Simulation summary

Formula  Symmetry  Method  Remark  Energy of formation [eV per atom]
W<sub>5</sub>NbRh<sub>2</sub>  No. 115  PET-OMAD-S (machine-learned potential)  -  0.0
MgPd<sub>2</sub>Ag  No. 123  SevenNet-0 (machine-learned potential)  doubtful: it relaxed to a cell whose proportions differ from the given one's by over 8%  -0.4
RbK2I3  P-3m1, no. 164  optB88-vdW  -  -1.8
Au<sub>2</sub>CdSnTe<sub>4</sub>  No. 121  PET-OMat-S (machine-learned potential)  -  -0.2